C₂H₈Cl₂N₄Se₂Zn [P1̄, no. 2] by HSE06+D3 => theoretical bandgap energy 4.7 eV
Li5HCl4 [I4/mmm], -1% uniaxial strain along [110] by mTASK => theoretical bandgap energy 8.8 eV